First-principles data

amorphous oxide of Ga and Zn in the atomic ratio 1:1, Zn atom (bonded to 5 O; to 4 O without the defect; 3.72 Å from the defect) at an O vacancy (charge +2; the missing O was bonded to 2 Ga and 1 Zn; nearest metals Zn at 2.1 Å, Ga at 2.1 Å, Ga at 2.5 Å, Ga at 3.1 Å and Ga at 3.7 Å) | DFT (r2SCAN) (remark: not checked against measurements; a learned potential made the glass; includes a lasting rearrangement of the glass; without the cell's charged background, about 0.2 eV higher per unit of positive charge; with the core hole its sign may differ) | initial-state chemical shift of the Zn 1s binding energy from its mean in the defect-free film 0.04 eV | initial-state Zn 1s core-level binding energy shift relative to the same atom in the defect-free structure -0.23 eV
amorphous oxide of In and Zn in the atomic ratio 2:1, Zn atom (bonded to 4 O and 1 H; to 5 O without the defect; 2.14 Å from the defect) at an O vacancy holding one H (charge +1; as H on metal; the missing O was bonded to 2 In and 2 Zn; nearest metals Zn at 2.2 Å, Zn at 2.3 Å, In at 2.3 Å, In at 2.6 Å and In at 3.0 Å) | DFT (r2SCAN) (remark: not checked against measurements; a learned potential made the glass; without the cell's charged background, about 0.2 eV higher per unit of positive charge; with the core hole its sign may differ) | initial-state chemical shift of the Zn 1s binding energy from its mean in the defect-free film 0.29 eV | initial-state Zn 1s core-level binding energy shift relative to the same atom in the defect-free structure 0.48 eV